{"formula": "CoPd2Ni9", "sg": "I4/mmm", "case": "I4/mmm ordering, 67% unlike pairs", "xc": "EAM (force field)", "Hill-averaged shear modulus G_H [GPa]": 68.71, "Young's modulus E in the Hill approximation [GPa]": 181.6, "highest Gamma-point phonon wavenumber of the calculated cell [cm^-1]": 304.1, "E − E(P4/mmm ordering) [meV/atom]": 4.316, "Poisson's ratio (Hill)": 0.321, "v_L (polycrystal) [km/s]": 5.245}
{"formula": "HfO", "sg": "P-62m", "xc": "DFT (r2SCAN)", "near-Fermi-level density of states (DOS, window half-width ≈ 0.2 eV) [states/eV per atom]": 0.022}
{"formula": "Au5Co", "sg": "Cmmm", "case": "spins ferromagnetic", "xc": "DFT (r2SCAN)", "calculated energy gap [eV]": 0.00}
{"formula": "Nb3Ru5Ni4", "sg": "Pmmm", "case": "-1% biaxial strain in the (100) plane", "xc": "r²SCAN+rVV10+SOC", "near-Fermi-level density of states (DOS, window half-width ≈ 0.4 eV) [states/eV per atom]": 0.760, "E_strain [meV/atom]": 3.318, "average in-plane stress (tensile positive) [GPa]": -4.073}
{"formula": "Al2PN", "sg": "Amm2", "xc": "RPA@r²SCAN", "enthalpy of formation [eV per atom]": -0.58}
{"formula": "Cs2Na2NiPdSe4", "sg": "Pmm2", "xc": "DFT (r2SCAN)", "remark": "doubtful", "hole effective mass (harmonic mean over directions) [mₑ]": 2.051}
{"formula": "Rb2Sn2AsBi", "sg": "P3m1", "xc": "DFT (r2SCAN)", "single-crystal elastic constant C33 [GPa]": 36.92, "single-crystal elastic constant C44 [GPa]": 15.24, "Poisson's ratio (Hill)": 0.251, "v_L (polycrystal) [km/s]": 2.896, "polycrystalline transverse sound velocity [km/s]": 1.669, "Θ_D (elastic) [K]": 164.9}
{"formula": "BaSrAu3Ge4As", "sg": "Pmm2", "xc": "DFT (r2SCAN)", "enthalpy of formation [eV per atom]": -0.48}
{"formula": "ordered Pb2MgSe2.5Te0.5", "sg": "P-3m1", "case": "biaxially strained by +2.4% in the (11-20) plane", "xc": "hybrid DFT (HSE06)", "calculated energy gap [eV]": 0.72}
{"formula": "Nb3Pt2", "sg": "I4/mmm", "xc": "r²SCAN+SOC", "enthalpy of formation [eV per atom]": -0.47}
{"formula": "ZnCd4Se2Te3", "sg": "Cm", "xc": "Stillinger-Weber (force field)", "bulk modulus [GPa]": 50}
{"formula": "cinnabar-type mercury selenide", "xc": "r²SCAN+D3(BJ)", "optical transition energy (median) [eV]": 3.759}